We ran B3LYP-D4/C-PCM with no outer waters on the aqueous species Ge(C6H4NO2)(OH)4⁻ (octahedral, singlet, ligand bound by 1 carboxyl O and 1 ring N; ligand, in any protonation state: picolinate) and found that its length of the bond between Ge and the carboxyl O of the ligand is 2.043 Å, its length of the bond between Ge and the ring N of the ligand is 2.121 Å, its shortest Ge–OH bond length is 1.860 Å and its maximum Ge–OH bond distance is 1.874 Å.